At the harmonic transition-state theory on RPBE//rev-vdW-DF2 level, the reaction CoCp2* + O* → Co(cyclo[CCHCHCHCH])(Cp)* + OH* on Co(0001) (remark: an adsorbate's ring lies on the surface, and has nearly left its metal) shows a log10 kb (s⁻¹ per site, unit coverages) at 300 °C of 1.4.
According to harmonic transition-state theory on RPBE//rev-vdW-DF2, the Langmuir–Hinshelwood step Al(CH3)2* + RuCl2(CO)3* → Al(CH3)2Cl* + RuCl(CO)3* on Ru(0001) (remark: a ligand is bound by another atom than usual; only an estimate, as no saddle converged) has a log10 kb (s⁻¹ per site, unit coverages) at 300 °C of 8.2.
According to harmonic transition-state theory on optB88-vdW//rev-vdW-DF2, the reaction CH2CO* → CH2* + CO* on Si-terminated MnP-type RhSi(011) (axes b < a < c) precovered with 15.2 Si per nm² (1.58 nm² cell) (remark: the same calculation in rev-vdW-DF2 missed its lab check on clean surfaces' barriers; an adsorbed state may be short-lived; the surface itself rearranges) has a log10 kb (s⁻¹ per site, unit coverages) at 300 °C of -1.1.
At the harmonic transition-state theory on RPBE//rev-vdW-DF2 level, the reaction Ru(acac)2(CO)2* → Ru(acac)2(CO)* + CO* on Al/Ru-terminated RuAl(110) (acac: acetylacetonate) shows a log10 kb (s⁻¹ per site, unit coverages) at 300 °C of 2.5 and a common logarithm of the reaction probability per molecule striking the surface from the gas at 300 °C of -11.1.
According to harmonic transition-state theory on RPBE//rev-vdW-DF2, the reaction SiH3CH3* → CH3* + SiH3* on Si-terminated Mo3Si(110) precovered with 17.7 F per nm² (1.35 nm² cell) (remark: the surface itself rearranges; the layer rearranges into a higher form than its reference, and a lower one may exist; only an estimate, as no saddle converged) has a log10 kb (s⁻¹ per site, unit coverages) at 300 °C of 4.7 and a log10 of the reactive uptake coefficient at 300 °C, excluding site blocking by the layer of -46.0.
At the harmonic transition-state theory on r2SCAN+rVV10//rev-vdW-DF2 level, the dissociation of SiBrI3* into SiBrI2* and I* on the Si-terminated HfSi(210) surface (lattice parameters b < c < a) (remark: the same calculation in rev-vdW-DF2 missed its lab check on barriers; it probably has a faster way to split; a reactant or product has no intact minimum) shows a log10 kb (s⁻¹ per site, unit coverages) at 300 °C of 9.4.
At the harmonic transition-state theory on optB88-vdW//rev-vdW-DF2 level, the H-elimination step Mo((CH3)3CN)2(N(CH3)2)2* → Mo((CH3)3CN)2(CH3NCH2)(N(CH3)2)* + H* on an Mo(110) surface carrying 14.3 Si atoms nm⁻² (surface cell area 1.75 nm²) (remark: the same calculation in rev-vdW-DF2 missed its lab check on clean surfaces' barriers; the surface itself rearranges; an adsorbed state may be short-lived) shows a log10 kb (s⁻¹ per site, unit coverages) at 300 °C of -3.5.
According to harmonic transition-state theory on RPBE//rev-vdW-DF2, the reaction SiH4* → SiH3* + H* on Si-terminated tetragonal MoSi2(112) precovered with 3.6 (Cp) per nm² (1.65 nm² cell) (remark: the layer rearranges into a higher form than its reference, and a lower one may exist; the barrier may be too high, as the path starts above the reactants' lowest state; the search may have missed a lower arrangement of the layer) has a log10 kb (s⁻¹ per site, unit coverages) at 300 °C of 2.7.
According to harmonic transition-state theory on optB88-vdW//rev-vdW-DF2, transfer of the Cp ring from adsorbed Al(CH3CH(CH2)CH3)2(Cp) to the Al-terminated NiAl(100) surface, leaving Al(CH3CH(CH2)CH3)2* (remark: the same calculation in rev-vdW-DF2 missed its lab check on barriers; the barrier may be far too high, as the path may not begin at the reactant's lowest pose; the path may not begin at the reactant's pose) has a log10 kb (s⁻¹ per site, unit coverages) at 300 °C of -3.8 and a common logarithm of the reaction probability per molecule striking the surface from the gas at 300 °C of 0.0.
According to harmonic transition-state theory on optB88-vdW//rev-vdW-DF2, the Langmuir–Hinshelwood step RhCl(CO)2* + BH2* → Rh(CO)2* + BH2Cl* on Rh(111) (remark: the same calculation in rev-vdW-DF2 missed its lab check on barriers; a ligand is bound by another atom than usual) has a log10 kb (s⁻¹ per site, unit coverages) at 300 °C of 9.3.
At the harmonic transition-state theory on r2SCAN+rVV10//rev-vdW-DF2 level, the reaction Hf(CH3)2Cp2* → Hf(CH2)(CH3)Cp2* + H* on Hf/N-terminated HfN(100) (remark: the same calculation in rev-vdW-DF2 missed its lab check on barriers; the barrier may be too low, as DFT didn't follow the whole path) shows a log10 kb (s⁻¹ per site, unit coverages) at 300 °C of -3.1 and a common logarithm of the reaction probability per molecule striking the surface from the gas at 300 °C of -2.5.
According to harmonic transition-state theory on RPBE//rev-vdW-DF2, the reaction cyclo[C(CH3)(NCH3)N(CH3)SiH2]* → SiH2C(CH3)(NCH3)2* on Ni/Si-terminated NiSi(010) (axes b < a < c) (remark: the barrier may be far too high, as the path may not begin at the reactant's lowest pose; only an estimate, as no saddle converged) has a log10 of the reverse rate constant in s⁻¹ at 300 °C of 6.2.
According to harmonic transition-state theory on r2SCAN+rVV10//rev-vdW-DF2, the reaction AlH(CH3)2* → AlH(CH3)* + CH3* on Al/Sc-terminated Al3Sc(111) precovered with 8.6 Cl per nm² (1.16 nm² cell) (remark: the same calculation in rev-vdW-DF2 missed its lab check on clean surfaces' barriers; an adsorbed state may be short-lived) has a log10 kb (s⁻¹ per site, unit coverages) at 300 °C of 2.3.
According to harmonic transition-state theory on RPBE//rev-vdW-DF2, the reaction Pt(CH3)2(Cp)* → Pt(CH3)2* + (Cp)* on Pt(111) has a log10 kb (s⁻¹ per site, unit coverages) at 300 °C of 4.9.
According to harmonic transition-state theory on r2SCAN+rVV10//rev-vdW-DF2, HCl(ads) → Cl(ads) + H(ads) on Al/Ir-terminated IrAl(110) with a preadsorbed Cl coverage of 7.8 nm⁻² (surface cell area 1.02 nm²) (remark: the same calculation in rev-vdW-DF2 missed its lab check on clean surfaces' barriers; the layer rearranges into a higher form than its reference, and a lower one may exist; the barrier may be too high, as the path starts above the reactants' lowest state) has a log10 kb (s⁻¹ per site, unit coverages) at 300 °C of 5.2.
According to harmonic transition-state theory on RPBE//rev-vdW-DF2, the reaction Si2Cl6* → 2 SiCl3* on Ni-terminated δ-Ni2Si(100) (axes b < a < c) precovered with 1.9 PF3 per nm² (1.05 nm² cell) (remark: close to its periodic image, so may depend on the cell's size; only an estimate, as no saddle converged) has a log10 kb (s⁻¹ per site, unit coverages) at 300 °C of -16.3.
According to harmonic transition-state theory on RPBE//rev-vdW-DF2, the AlH(CH3)2* → AlH(CH3)* + CH3* step on Al-terminated Al3Ta(110) already holding 8.6 CH3O* per nm² (surface cell area 1.4 nm²) (remark: the surface itself rearranges; the layer rearranges into a lower form than its reference; an adsorbed state may be short-lived; the layer rearranges into a higher form than its reference, and a lower one may exist; the layer has a lower arrangement that the search missed; only an estimate, as no saddle converged) has a log10 kb (s⁻¹ per site, unit coverages) at 300 °C of 2.2.
At the harmonic transition-state theory on r2SCAN+rVV10//rev-vdW-DF2 level, SiH2I2(ads) → SiH2I(ads) + I(ads) on Si-terminated PtSi(011), axes b < a < c, at an Pt precoverage of 17.7 nm⁻² (surface cell area 1.58 nm²) (remark: the same calculation in rev-vdW-DF2 missed its lab check on clean surfaces' barriers; the surface itself rearranges; an adsorbed state may be short-lived; the saddle is mainly another motion than the bond's breaking; further bonds break past the saddle) shows a log10 kb (s⁻¹ per site, unit coverages) at 300 °C of -1.9.
According to harmonic transition-state theory on RPBE//rev-vdW-DF2, SiH2I2* → SiH2I* + I* on CoSi(100) (Co/Si-terminated) with 2.6 nm⁻² of preadsorbed acetylacetonate (1.56 nm² cell, acac: acetylacetonate) (remark: the layer rearranges into a higher form than its reference, and a lower one may exist) has a log10 kb (s⁻¹ per site, unit coverages) at 300 °C of 6.2.
At the harmonic transition-state theory on r2SCAN+rVV10//rev-vdW-DF2 level, SiH4* + Cl* → SiH3* + HCl* on CoSi2(111) (Si termination, precovered with 9.9 Cl per nm²) (surface cell area 1.12 nm²) (remark: the same calculation in rev-vdW-DF2 missed its lab check on clean surfaces' barriers; the surface itself rearranges; the layer rearranges into a lower form than its reference; an adsorbed state may be short-lived; the layer has a lower arrangement that the search missed; the barrier may be too high, as the path starts above the reactants' lowest state; the layer rearranges into a higher form than its reference, and a lower one may exist; may include a further rebuilding of the surface) shows a log10 kb (s⁻¹ per site, unit coverages) at 300 °C of -8.9.
At the harmonic transition-state theory on RPBE//rev-vdW-DF2 level, the reaction SiFI3* → SiFI2* + I* on Si-terminated ZrSi2(021) (axes c < a < b) (remark: the saddle is mainly another motion than the bond's breaking) shows a log10 kb (s⁻¹ per site, unit coverages) at 300 °C of 0.0 and a common logarithm of the reaction probability per molecule striking the surface from the gas at 300 °C of -8.0.
At the harmonic transition-state theory on r2SCAN+rVV10//rev-vdW-DF2 level, the reaction TaCp(NH)(CO)2* → TaCp(CO)2* + NH* on N-terminated ε-TaN(10-11) (remark: the same calculation in rev-vdW-DF2 missed its lab check on barriers; a pose with a barely broken bond is lower; the barrier may be far too high, as the path may not begin at the reactant's lowest pose; only an estimate, as no saddle converged) shows a log10 kb (s⁻¹ per site, unit coverages) at 300 °C of 4.9.
According to harmonic transition-state theory on r2SCAN+rVV10//rev-vdW-DF2, the reaction CH4* → CH3* + H* on Ru/Si-terminated CsCl-type RuSi(110) precovered with 8.2 CH3 per nm² (0.97 nm² cell) (remark: the same calculation in rev-vdW-DF2 missed its lab check on clean surfaces' barriers; the surface itself rearranges; the layer rearranges into a higher form than its reference, and a lower one may exist; the barrier may be too high, as the path starts above the reactants' lowest state) has a log10 kb (s⁻¹ per site, unit coverages) at 300 °C of 10.7.
According to harmonic transition-state theory on optB88-vdW//rev-vdW-DF2, Al(CH3)3* dissociation to Al(CH3)2* and CH3* on Al–Co-terminated CoAl(110) with an adlayer of 14.3 Al atoms nm⁻² (surface cell area 0.91 nm²) (remark: the same calculation in rev-vdW-DF2 missed its lab check on clean surfaces' barriers; an adsorbed state may be short-lived; no saddle, as the path falls straight to the products; DFT didn't follow the whole path) has a log10 kb (s⁻¹ per site, unit coverages) at 300 °C of 8.7.